Formula & Space group & System & Functional & ²⁷Al C$_{Q}$ [MHz] & net unpaired spin inside the atomic Voronoi polyhedron [electrons] \\
\hline
monoclinic HfO2 & P21/c & Al on Hf's site next to W on Hf's site, charge -2, spin 3/2, about C1 symmetry, nucleus: Al with 6 O at 1.86 to 2.18 Å, part of the defect, 3.79 Å from the atom with the most spin & r2SCAN on HSE06 geometries & 3.39 & 0.005 \\